With DFT-LDA, we obtain for Pb2SeTe [Pmn2_1] (remark: doubtful) an E_form of -0.5 eV/atom.